Task: estimate the HSE06 result for the point defect Mg_In (site 2 of 2) in orthorhombic In3BiTe4 (space group Pmmn) (substitution level 1/12) (remark: doubtful: it includes the strain energy of another functional's geometry).
Answer: substitutional energy -1.22 eV

Q: What does HSE06 give for the point defect Ga_Zn in tetragonal BeZnSi2As4 (space group I-4) (substitution level 1/4) (remark: doubtful: it includes the strain energy of another functional's geometry)?
A: The substitutional energy is 1.09 eV.

Task: estimate the vdW-DF-C09 result for the point defect Zr_Nb in cubic Li3LaNb4O12 (space group Im-3) (substitution level 1/8) (remark: doubtful: it includes the strain energy of another functional's geometry).
Answer: substitutional energy -2.08 eV

Q: What does r2SCAN give for Mn substituting for Ti (next to 8 Pt, 2 Ta and 2 Ti) in Ti2TaPt3 (space group Imma) (1 in 12) (remark: doubtful: the cells may be in different spin or electronic states, so their differences needn't come from the stated change)?
A: The substitutional energy is 0.42 eV.

Task: estimate the PET-OMat-S (machine-learned potential) result for the point defect Zr_V (next to 8 V) in cubic V7Co (space group Im-3m) (substitution level 1/28).
Answer: substitutional energy 1.32 eV

Task: estimate the r2SCAN+D3(BJ)-ATM result for the point defect Ge_N (site 2 of 2) in orthorhombic CaSiN2 (space group Pna21) (substitution level 1/16) (remark: doubtful: it includes the strain energy of another functional's geometry).
Answer: substitutional energy 5.73 eV

Q: What does PET-OMat-S (machine-learned potential) give for Ni substituting for Pd in Pd3Au3Ga2 (space group P-62m) (1 in 9)?
A: The substitutional energy is 0.67 eV.

Task: estimate the r2SCAN+D4 result for the point defect In_Ag (10-fold site) in triclinic SrAg8Ga4 (space group P-1) (substitution level 1/16) (remark: doubtful: it includes the strain energy of another functional's geometry).
Answer: substitutional energy 0.22 eV